First-principles data

Q: What does vdW-DF2 give for Ag4Pb2S2Te3Se (P1)?
A: The volume is 34.5 Å³ per atom.

Task: estimate the r2SCAN result for Fe2Pd2Al (R-3m).
Answer: density 8.564 g/cm³, mean distance to the nearest neighbour 2.555 Å, lattice constant a 4.187 Å, lattice constant c 13.47 Å and mean distance from the Pd site to its 8 nearest neighbours 2.627 Å

Task: estimate the r2SCAN+D3(BJ) result for Bi2Sb2SSeTe4 (Cm) (-1% uniaxial strain along [001]).
Answer: lowest optical phonon at the zone centre (negative if imaginary) 33.14 cm⁻¹

Q: What does MACE-MPA-0 (machine-learned potential) give for HfTaAu (P4/nmm)?
A: The volume is 19.0 Å³ per atom.

Q: What does SevenNet-l3i5 (machine-learned potential) give for LaNaOTe (P4/nmm)?
A: The lowest optical phonon at the zone centre (negative if imaginary) is 46.46 cm⁻¹.

Q: What does PET-OMat-S (machine-learned potential) give for Ge2SSe3 (C2)?
A: The shear modulus (Hill average) is 10.03 GPa, the Young's modulus (Hill average) is 24.66 GPa, the Poisson's ratio (Hill average) is 0.229, the longitudinal speed of sound in a polycrystal is 2.683 km/s, the transverse speed of sound in a polycrystal is 1.590 km/s and the elastic Debye temperature is 170.9 K.

Task: estimate the r2SCAN result for Sr4Pt (P2/m).
Answer: elastic Debye temperature 130.8 K

Task: estimate the PET-MAD-S 1.6 (machine-learned potential) result for Nb5W (C2/m).
Answer: elastic Debye temperature 193.2 K